tantalum diselenide, neutral Se_Ta defect in a sheet, 36-atom host supercell by r2SCAN+D3(BJ) -> electron work function 5.50 eV
ZrTaC2(100) slab in P4/nmm, 9.6 Å thick film by vdW-DF-cx -> electron work function 3.29 eV